DFT results

Crystal, Space group, System, Method, Remark, Result
ordered GaSb0.5P0.5, I-42d, free carriers (electrons), HSE06 with spin–orbit coupling, -, highest power factor over relaxation time (300 K) 23 ×10¹⁰ W/(m K² s); highest power factor over relaxation time (600 K) 76 ×10¹⁰ W/(m K² s); highest power factor over relaxation time (900 K) 140 ×10¹⁰ W/(m K² s)
SrCuTaS4, P2_1/m, free carriers (electrons), r²SCAN with spin–orbit coupling, -, highest power factor over relaxation time (300 K) 15 ×10¹⁰ W/(m K² s); highest power factor over relaxation time (600 K) 19 ×10¹⁰ W/(m K² s); highest power factor over relaxation time (900 K) 19 ×10¹⁰ W/(m K² s)
Cs2Te5, Cmcm, hole transport, r²SCAN with spin–orbit coupling, "The undoped crystal's own electrons and holes change the coefficient by 10 μV/K or more up to 10¹⁸ per cm³ at 600 K and up to 10¹⁹ at 900 K, and the second set's often at heavier doping and lower temperature too. Those values, of which some even have their sign reversed, hang on the gap, and on giving electrons and holes the same relaxation time. r2SCAN usually makes a gap too narrow. HSE06 gives these bands a gap of 0.83 eV", highest power factor over relaxation time (300 K) 8.2 ×10¹⁰ W/(m K² s); highest power factor over relaxation time (600 K) 16 ×10¹⁰ W/(m K² s); highest power factor over relaxation time (900 K) 23 ×10¹⁰ W/(m K² s)
ordered Ge0.1875Si0.8125, P1, hole transport, HSE06 with spin–orbit coupling, -, highest power factor over relaxation time (300 K) 11 ×10¹⁰ W/(m K² s); highest power factor over relaxation time (600 K) 34 ×10¹⁰ W/(m K² s); highest power factor over relaxation time (900 K) 58 ×10¹⁰ W/(m K² s)
BaAgAlF6, P312, hole transport, HSE06 with spin–orbit coupling, "The holes are so heavy that they may hop rather than move in bands, which the calculation assumes", highest power factor over relaxation time (300 K) 3.0 ×10¹⁰ W/(m K² s); highest power factor over relaxation time (600 K) 2.4 ×10¹⁰ W/(m K² s); highest power factor over relaxation time (900 K) 1.9 ×10¹⁰ W/(m K² s)
ScInS3, P2_1/m, hole transport, HSE06 with spin–orbit coupling, -, highest power factor over relaxation time (300 K) 5.1 ×10¹⁰ W/(m K² s); highest power factor over relaxation time (600 K) 12 ×10¹⁰ W/(m K² s); highest power factor over relaxation time (900 K) 22 ×10¹⁰ W/(m K² s)
Ba2InSbS5, Cmc2_1, free carriers (electrons), HSE06 with spin–orbit coupling, -, highest power factor over relaxation time (300 K) 13 ×10¹⁰ W/(m K² s); highest power factor over relaxation time (600 K) 27 ×10¹⁰ W/(m K² s); highest power factor over relaxation time (900 K) 38 ×10¹⁰ W/(m K² s)
Tl2HgSiSe4, I-42m, free carriers (electrons), r²SCAN with spin–orbit coupling, "The undoped crystal's own electrons and holes change the coefficient by 10 μV/K or more up to 10¹⁸ per cm³ at 900 K, and the second set's often at heavier doping and lower temperature too. Those values hang on the gap, and on giving electrons and holes the same relaxation time. r2SCAN usually makes a gap too narrow. HSE06 gives these bands a gap of 1.10 eV", highest power factor over relaxation time (300 K) 5.0 ×10¹⁰ W/(m K² s); highest power factor over relaxation time (600 K) 16 ×10¹⁰ W/(m K² s); highest power factor over relaxation time (900 K) 28 ×10¹⁰ W/(m K² s)
Sr2Sb2O2S3, C2/m, hole transport, HSE06 with spin–orbit coupling, -, highest power factor over relaxation time (300 K) 8.3 ×10¹⁰ W/(m K² s); highest power factor over relaxation time (600 K) 27 ×10¹⁰ W/(m K² s); highest power factor over relaxation time (900 K) 47 ×10¹⁰ W/(m K² s)
BiSiTe3, P-31m, holes, r²SCAN with spin–orbit coupling, "The undoped crystal's own electrons and holes change the coefficient by 10 μV/K or more up to 10¹⁹ per cm³ at 600 K and up to 10¹⁹ at 900 K, and the second set's often at heavier doping and lower temperature too. Those values, of which some even have their sign reversed, hang on the gap, and on giving electrons and holes the same relaxation time. r2SCAN usually makes a gap too narrow. HSE06 gives these bands a gap of 0.34 eV", "highest power factor over relaxation time (with a coefficient of at least 100 microvolt per K, 300 K) 5.6 ×10¹⁰ W/(m K² s); highest power factor over relaxation time (with a coefficient of at least 100 microvolt per K, 600 K) 25 ×10¹⁰ W/(m K² s)"
ordered MgSe0.5S0.5, P-4m2, free carriers (electrons), r²SCAN with spin–orbit coupling, -, "highest power factor over relaxation time (with a coefficient of at least 100 microvolt per K, 300 K) 2.1 ×10¹⁰ W/(m K² s); highest power factor over relaxation time (with a coefficient of at least 100 microvolt per K, 600 K) 6.7 ×10¹⁰ W/(m K² s); highest power factor over relaxation time (with a coefficient of at least 100 microvolt per K, 900 K) 19 ×10¹⁰ W/(m K² s)"
AgScHfS4, Imma, hole transport, r²SCAN with spin–orbit coupling, "The undoped crystal's own electrons and holes change the coefficient by 10 μV/K or more up to 10¹⁸ per cm³ at 900 K, and the second set's often at heavier doping and lower temperature too. Those values hang on the gap, and on giving electrons and holes the same relaxation time. r2SCAN usually makes a gap too narrow. HSE06 gives these bands a gap of 1.55 eV", "highest power factor over relaxation time (with a coefficient of at least 100 microvolt per K, 300 K) 11 ×10¹⁰ W/(m K² s)"